At the transition-state theory on rev-vdW-DF2//r2SCAN+rVV10 (no better than guessing on published processes) level, the initial uptake of tris(dimethylamino)silane with no inhibitor on bare W(110) vs. amorphous Si$_3$N$_4$ (4.3 nm⁻² NH$_2$, 4.3 nm⁻² NH) (at 10 Pa precursor) (remark: this method missed its lab check on sticking probabilities; first steps on ideal surfaces, not a film's selectivity; one patch of a glass that a learned potential made; the reference surface relaxed to a lower form; the slab has a lower form; this approach missed its lab check on selectivity; uptake on W(110) may be too high) shows a log10 of the W(110)/Si$_3$N$_4$ uptake rate ratio at 150 °C of 12.9, a log10 of the W(110)/Si$_3$N$_4$ uptake rate ratio at 250 °C of 11.7 and a log10 of the W(110)/Si$_3$N$_4$ uptake rate ratio at 350 °C of 10.9.
At the r2SCAN+rVV10 level, a Si₂Ge≡Ge• centre near the SiO$_2$/relaxed Si$_{0.5}$Ge$_{0.5}$(001) interface (0.5 Å into the Si0.5Ge0.5 from interface 2, total charge 0, reaction: Ge• + H2 → Ge-H + H) (remark: one path at one site in one model; the released atom ends up bonded, not free; more than one step, with one saddle converged; the same calculation in HSE06 missed its lab check) shows an energy at the top of the minimum-energy path relative to the unreacted neutral dangling bond and isolated H$_2$ of 1.36 eV.
At the LAK on r2SCAN geometries level, an In atom (neighbours O at 2.08, 2.12, 2.13, 2.27, 2.34 and 2.38 Å; H at 2.12 Å; nearest metal Ga at 3.07 Å; 2.12 Å from the defect) at interstitial H (charge 0; as H on metal; nearest metals In at 2.1 Å, Ga at 2.7 Å, In at 2.8 Å, In at 3.2 Å and Ga at 3.2 Å) in In-Ga-O in the amorphous phase (In:Ga at. ratio 2:1) (remark: a learned potential made the glass; the structure isn't a minimum in HSE06; the isotropic part lacks core polarization; this form is never the stable one in HSE06) shows a Fermi contact term for ¹¹⁵In of -175 MHz, a smallest-magnitude principal value of the ¹¹⁵In hyperfine tensor of -153 MHz, a middle eigenvalue of the In-115 hyperfine matrix (ordered by magnitude) of -183 MHz and a ¹¹⁵In hyperfine coupling tensor principal component (largest in magnitude) of -188 MHz.
At the B2GP-PLYP-D3(BJ)//ωB97X-D3(BJ) level, the gas-phase ion-pair formation e⁻ + 1,4-C6H4(NH2)2 → C6H7N2⁺ (SMILES [NH]c1ccc(N)cc1) + H⁻ + e⁻ (parent molecule: 1,4-diaminobenzene) (remark: not checked against measurements) shows an E$_{th}$ (thermochemical, 0 K) of 9.70 eV.